First-principles data

- IrO2 (space group P42/mnm), Er substituting for Ir, 1 in 8: HSE06 density of states within about 0.4 eV of the Fermi level 0.147 states/eV per atom, spin polarisation near the Fermi level -52.18 %, net spin moment of the cell 8.998 μB, largest spin moment on one atom 2.958 μB
- keithconnite (Pd$_{20}$Te$_{7}$): r2SCAN density of states within about 0.4 eV of the Fermi level 0.420 states/eV per atom
- orthorhombic TaWAl$_{6}$ (space group Cmmm, no. 65): WC density of states within about 0.4 eV of the Fermi level 0.387 states/eV per atom
- monoclinic ordered Hf$_{0.2}$Ti$_{0.8}$C (space group C2/m, no. 12): HSE06 density of states within about 0.4 eV of the Fermi level 0.102 states/eV per atom